Compound; System; Functional; Remark; Dissociation energy at 0 K [eV]
gas-phase release of a singly charged chlorine cation from TeOCl2⁺ to form TeOCl; -; ωB97M-V//ωB97X-D3(BJ); not checked against measurements; 5.36
the gas-phase dissociation SO2F2⁺ → SOF2 + O⁺; -; ωB97M-V//ωB97X-D3(BJ); not checked against measurements; 5.01
the gas-phase dissociation CH2FCH=CH2⁺ → CH2FCCH2⁺ + H; parent molecule: 3-fluoropropene; ωB97M-V//ωB97X-D3(BJ); not checked against measurements; 2.76
breakup of the loosely bound anionic complex SeCl(NH2)⁻ into free Cl⁻ and neutral Se(NH2) in vacuum; -; ωB97M-V//ωB97X-D3(BJ); not checked against measurements; 0.73
gas-phase dissociation RhCp(CO)(CNMe)⁻ → Rh(CO)(CNMe) + Cp⁻; CNMe: methyl isocyanide; ωB97M-V//ωB97X-D3(BJ); not checked against measurements; 1.66
gas-phase dissociation RuI2(CO)3⁺ (rearranged) → RuI2(CO)2⁺ + CO; -; ωB97M-V//ωB97X-D3(BJ); not checked against measurements; 1.55
gas-phase dissociation GeMeBr2⁺ → GeBr2 + CH3⁺; -; ωB97M-V//ωB97X-D3(BJ); not checked against measurements; 3.54
the gas-phase dissociation TiOI⁺ → TiI + O⁺; -; ωB97M-V//ωB97X-D3(BJ); "not checked against measurements; unsure, as CCSD(T) disagrees"; 12.61
gas-phase dissociation HfCp2(OH)2⁻ → HfCp2(OH) + OH⁻; -; ωB97M-V//ωB97X-D3(BJ); "not checked against measurements; more diffuse functions might bind the anion more; the ion is at best metastable"; 2.63
gas-phase dissociation AlMe2(iPr)⁺ → AlMe(iPr) + CH3⁺; -; ωB97M-V//ωB97X-D3(BJ); not checked against measurements; 5.45
MoOBr⁺ + Cl dissociation pathway of isolated MoOClBr⁺; -; ωB97M-V//ωB97X-D3(BJ); not checked against measurements; 3.35
WOS⁺ + O dissociation pathway of isolated WO2S⁺; -; ωB97M-V//ωB97X-D3(BJ); not checked against measurements; 5.04
gas-phase dissociation ZrCp⁺ → Zr + Cp⁺; -; ωB97M-V//ωB97X-D3(BJ); "not checked against measurements; an atom's spin-orbit lowering may be too small"; 6.96
gas-phase dissociation Si(iPr)3⁻ → Si(iPr)2 + iPr⁻; -; ωB97M-V//ωB97X-D3(BJ); not checked against measurements; 3.66
loss of SiH3 from gas-phase Mg(SiH3)2⁺ to form Mg(SiH3)⁺; -; ωB97M-V//ωB97X-D3(BJ); not checked against measurements; 0.96
neutral loss of Cl from rearranged gaseous ICl3⁺ yielding the fragment ion ICl2⁺; -; ωB97M-V//ωB97X-D3(BJ); not checked against measurements; 1.05
gas-phase dissociation SnMe2F2⁻ → SnMeF2⁻ + CH3; -; ωB97M-V//ωB97X-D3(BJ); not checked against measurements; 0.68
gas-phase dissociation of the loosely bound BH(OH2)⁻ complex into BH⁻ and H2O; -; ωB97M-V//ωB97X-D3(BJ); "not checked against measurements; more diffuse functions might bind the anion more"; 3.80
breakup of the free negative ion GeCl3Br⁻ into GeCl3 and Br⁻ fragments; -; ωB97M-V//ωB97X-D3(BJ); not checked against measurements; 1.94
gas-phase fragmentation of the rearranged CuCl2⁺ cation to Cl⁺ and neutral CuCl; -; ωB97M-V//ωB97X-D3(BJ); "not checked against measurements; the double hybrid and the other functionals disagree"; 5.07
gas-phase release of a singly charged iodine cation from ReI3⁺ to form ReI2; -; ωB97M-V//ωB97X-D3(BJ); "not checked against measurements; includes a large, rough spin-orbit shift"; 4.49
loss of neutral CO from IrF(CO)⁻ to form IrF⁻ in the gas phase; -; ωB97M-V//ωB97X-D3(BJ); not checked against measurements; 3.90
anion bond dissociation (RuO⁻ → O + Ru⁻, gas phase); -; ωB97M-V//ωB97X-D3(BJ); "not checked against measurements; an atom's spin-orbit lowering may be too small"; 5.03
the gas-phase dissociation PtOCl⁺ → PtO + Cl⁺; -; ωB97M-V//ωB97X-D3(BJ); not checked against measurements; 5.79